First-principles data

formula, symmetry, method, remark, result
Zr2Hf2O, "P4/mmm, tetragonal", r2SCAN, "metallic, and in good metals electrons carry most of the heat", electronic thermal conductivity by Wiedemann Franz at 300 K (PBEsol) 40 W/(m K); bulk over shear modulus 1.77; longitudinal sound speed 4.92 km/s; transverse sound speed 2.79 km/s; mean sound speed 3.10 km/s; Debye temperature 349 K; minimum lattice thermal conductivity 0.84 W/(m K)
Ni2DyB2, "C2/c, monoclinic", r2SCAN, "metallic, and in good metals electrons carry most of the heat", electronic thermal conductivity by Wiedemann Franz at 300 K (PBEsol) 17 W/(m K); bulk over shear modulus 2.39; longitudinal sound speed 5.71 km/s; transverse sound speed 2.96 km/s; mean sound speed 3.31 km/s; Debye temperature 431 K; minimum lattice thermal conductivity 1.2 W/(m K)
Nb2TaGe6, "C222, orthorhombic", r2SCAN, "metallic, and in good metals electrons carry most of the heat", electronic thermal conductivity by Wiedemann Franz at 300 K 14 W/(m K); bulk over shear modulus 1.35; longitudinal sound speed 5.85 km/s; transverse sound speed 3.57 km/s; mean sound speed 3.95 km/s; Debye temperature 465 K; minimum lattice thermal conductivity 1.1 W/(m K)
RhNi2Ta, "P4/mmm, tetragonal", r2SCAN, "metallic, and in good metals electrons carry most of the heat", electronic thermal conductivity by Wiedemann Franz at 300 K 68 W/(m K); bulk over shear modulus 2.05; longitudinal sound speed 5.70 km/s; transverse sound speed 3.10 km/s; mean sound speed 3.46 km/s; Debye temperature 439 K; minimum lattice thermal conductivity 1.2 W/(m K)
PtMnTi2, "P4/mmm, tetragonal", r2SCAN, "metallic, and in good metals electrons carry most of the heat", electronic thermal conductivity by Wiedemann Franz at 300 K 28 W/(m K); bulk over shear modulus 2.70; longitudinal sound speed 5.50 km/s; transverse sound speed 2.74 km/s; mean sound speed 3.07 km/s; Debye temperature 377 K; minimum lattice thermal conductivity 1.0 W/(m K)
PdSrSi, "P213, cubic", r2SCAN, "metallic, and in good metals electrons carry most of the heat", electronic thermal conductivity by Wiedemann Franz at 300 K 25 W/(m K); bulk over shear modulus 2.99; longitudinal sound speed 4.51 km/s; transverse sound speed 2.17 km/s; mean sound speed 2.44 km/s; Debye temperature 255 K; minimum lattice thermal conductivity 0.61 W/(m K)
D0a AlCu3, -, r2SCAN, "metallic, and in good metals electrons carry most of the heat", electronic thermal conductivity by Wiedemann Franz at 300 K 170 W/(m K); bulk over shear modulus 2.91; longitudinal sound speed 5.44 km/s; transverse sound speed 2.64 km/s; mean sound speed 2.97 km/s; Debye temperature 386 K; minimum lattice thermal conductivity 1.1 W/(m K)
InZn2Hf3, "P4/mmm, tetragonal", r2SCAN, "metallic, and in good metals electrons carry most of the heat", electronic thermal conductivity by Wiedemann Franz at 300 K 20 W/(m K); bulk over shear modulus 2.40; longitudinal sound speed 3.93 km/s; transverse sound speed 2.03 km/s; mean sound speed 2.28 km/s; Debye temperature 254 K; minimum lattice thermal conductivity 0.63 W/(m K)